Q: What does WC give for a (100) slab of tetragonal TcKRb₂O₄ [I4̄] (9.5-Å-thick slab) (remark: doubtful: it includes the strain energy of another functional's geometry)?
A: The γ_surf is 0.4 J/m².

Task: estimate the PBEsol result for a (112̄0) slab of hexagonal TiZrAs₂ [P6₃mc] (5.5-Å-thick slab).
Answer: γ_surf 1.6 J/m²

Task: estimate the LDA+SOC result for a (110) slab of orthorhombic Ir₄FeRu [Pmmm] (4.4-Å-thick slab) (remark: doubtful: it includes the strain energy of another functional's geometry).
Answer: γ_surf 2.7 J/m²

Task: estimate the r2SCAN result for a (101̄0) slab of hexagonal In₃RhCa₂ [P6₃/mmc] (15.3-Å-thick slab).
Answer: γ_surf 0.8 J/m²

Task: estimate the HSE06 result for a (001) slab of orthorhombic PtZrGe [Pnma] (7.7-Å-thick slab) (remark: doubtful: it includes the strain energy of another functional's geometry).
Answer: γ_surf 2.3 J/m²

Task: estimate the PET-OMat-S (machine-learned potential) result for the (11-20) surface of CoAuIn3 [P3m1] (4.5 Å film).
Answer: γ_surf 0.6 J/m²

Task: estimate the r2SCAN+rVV10 result for a (112̄0) slab of trigonal HgCdTe₂ [P3m1] (4.6-Å-thick slab) (remark: doubtful: it includes the strain energy of another functional's geometry).
Answer: γ_surf 0.3 J/m²

Q: What does PET-OMat-S (machine-learned potential) give for a (101̄0) slab of hexagonal AlPtCa [P6̄2m] (17.8-Å-thick slab)?
A: The γ_surf is 0.9 J/m².